| compound | space group | system | method | remark | result |
|---|---|---|---|---|---|
| Na₃W₂O₇ | Cmc2₁, no. 36 | wavelength: 633, thickness: 10 | PBEsol, from the optical spectrum | - | ħω_p (Drude) 2.76 eV |
| AgBi₈Cu₇O₈Se₂S₆ | Pm, no. 6 | gap: own, wavelength: 248, period: 100, width: 30, height: 150 | r2SCAN+rVV10, with independent particles | - | optical constant n of the film at a wavelength of 248 nm 2.82; extinction coefficient k of the film at 248 nm 1.68 |
| NaSbTeO₆ | P321, no. 150 | wavelength: 248, thickness: 2000, diameter: 80, bias: 5, gap: HSE06, bands: semilocal, shift: 0.97 | HSE06, with r2SCAN's spin-orbit correction and a shift set by hand | with an input set by hand | computed absorber energy bandgap (Eg) in the photodiode 4.38 eV |
| Na₆MgCl₈ Suzuki phase | - | - | r²SCAN | - | volume per atom 23.1 Å³/atom |
| SmNiB₄ (2 1 1) | Pbam, no. 55 | ISPIN = 1 | r²SCAN | - | surface energy 1.78 J/m2 |
| Cu7S3Cl4 | R3 | - | r²SCAN | - | theoretical density 4.32 g/cm³; E_hull (compound itself excluded from the hull) 8 meV atom⁻¹; cohesive energy 3.43 eV per atom; total density of states (TDOS) at EF 0.54 per eV per atom |
| LiCdGa3As4 | P-43m | (100) surface | r2SCAN+rVV10 | - | surface energy 0.92 J/m2 |
| CSe₂ (1 1 0) | I-42d, no. 122 | - | r2SCAN+rVV10 | - | surface energy 0.22 J/m2 |
| NaLiTlBi (1 0 1) | P4/nmm, no. 129 | - | r²SCAN | - | surface energy 0.31 J/m2 |
| Sc₄Ti₃O₁₂ | R3m, no. 160 | - | r²SCAN | - | clamped-ion dielectric permittivity ε(∞) 4.72; lowest optical phonon frequency ω_opt(Γ) 83 1/cm; highest zone-centre phonon wavenumber with the longitudinal-optical (LO) correction 888 1/cm; mean wavenumber of the polar vibrational modes 192 1/cm |
| MgTi₃Pt₄Ge₄ | P-43m, no. 215 | - | r²SCAN | - | volume per atom 17.8 Å³/atom |
| CoMn₅S₄ | Pm, no. 6 | - | r²SCAN | - | net spin moment 0.00 μB/atom |